* second intermediate in the aqueous oxidation of the Ge-Si bond of GeH3-SiH3 (a cluster model of SiGe) by H2O2 with F⁻, 3 further explicit waters, etchant at 1 mol/L, its parts already together, multistep oxidation; at this point: with the bond broken and nothing in its place: B3LYP-D4/C-PCM Ge–Si(leaving group) distance 4.206 Å
* second transition state in the aqueous oxidation of the Ge-Si bond of GeH$_{2}$(SiH$_{3}$)-SiH$_{3}$ (a cluster model of SiGe) by H$_{2}$O$_{2}$, 2 further explicit waters, etchant at 1 mol/L, multistep oxidation; at this point: Ge-O forms, Ge-Si breaks, O-O breaks and H transfer: B3LYP-D4/C-PCM Ge–Si(leaving group) distance 2.504 Å, magnitude of the imaginary wavenumber 501 cm-1, forming Ge–O bond distance 2.658 Å, attack angle relative to the bond to the leaving group 41 deg